Computed values

Calculations on an adatom of Au on the S face on free-standing monolayer WSSe (Janus 2H) with r2SCAN+rVV10 (remark: not checked against measurements) yield an E^f[D^0] with fcc Au as the Au reservoir of 2.83 eV. With rev-vdW-DF2, we obtain for Cr adsorbed on free-standing single-layer 2H-WS2 (remark: not checked against measurements) a neutral-state formation energy with body-centred cubic chromium as the reference phase of 3.25 eV. Calculations on Co_Mo point defect in suspended monolayer 2H-MoSe2 with r2SCAN+rVV10 (remark: a lower bound, as the guest's own compounds aren't counted; not checked against measurements) yield a neutral defect formation energy under Mo-rich conditions, with μ_Co referenced to hcp Co of 3.44 eV and a neutral defect formation energy under Se-rich conditions, with μ_Co referenced to hcp Co of 1.40 eV. Calculations on Cr_Se point defect in suspended monolayer 2H-WSe2 with r2SCAN+rVV10 (remark: a lower bound, as the guest's own compounds aren't counted; not checked against measurements) yield a formation energy of the neutral defect, W-rich, relative to body-centred cubic Cr of 3.13 eV and a formation energy of the neutral defect, Se-rich, relative to body-centred cubic Cr of 3.94 eV.